Q: What does r2SCAN ΔSCF give for a-Ga₂O₃ (pristine structure from quench run 1) (remark: such values missed their lab check; a learned potential made the glass)?
A: The shift of the average ΔBE (O 1s − Ga 2p) from its value in crystalline β-Ga₂O₃ is -0.08 eV.